| crystal | space group | system | method | remark | result |
|---|---|---|---|---|---|
| Y2Co4GaGe3 | C222 | Sn substituting for Ge (4-fold site), 1 in 9 | GAM | - | density of electronic states g(E) within roughly 0.4 eV on either side of the Fermi level 0.824 states/eV per atom |
| tetragonal K2O (potassium oxide) | P4_2/mnm | - | hybrid DFT (HSE06) | - | computed E_gap 1.83 eV |
| monoclinic Mn2Ag2AlS6(110) surface | C2/m | 9.7 Å thick film | HSEsol | doubtful | CBM depth below vacuum 5.55 eV |
| trigonal Pt3TeSSe4 | P3m1 | substitutional Fe impurity at the Te site (Fe_Te), substituted fraction x = 1/4 | rVV10 | - | density of electronic states g(E) within roughly 0.4 eV on either side of the Fermi level 0.339 states/eV per atom; spin polarization ratio near the Fermi energy -2.98 %; total magnetization of the cell 2.934 μB; highest spin moment of any atom 3.034 μB |
| monoclinic CuAgCl8 | C2 | - | r2SCAN+rVV10 | - | formation energy from the elements -0.40 eV per atom |
| La5Si3O | Fmmm | neutral La vacancy (17-fold site), 36-atom cell | DFT (r2SCAN) | - | density of electronic states g(E) within roughly 0.4 eV on either side of the Fermi level 0.613 states/eV per atom |
| tetragonal AuIn8 | I4/mmm | - | DFT-PBEsol | - | density of electronic states g(E) within roughly 0.2 eV on either side of the Fermi level 0.423 states/eV per atom |
| A15 Ta3Au | Pm-3n | substitutional Nb impurity at the Au site (Nb_Au), substituted fraction x = 1/8 | DFT-PBEsol | - | density of electronic states g(E) within roughly 0.4 eV on either side of the Fermi level 1.010 states/eV per atom |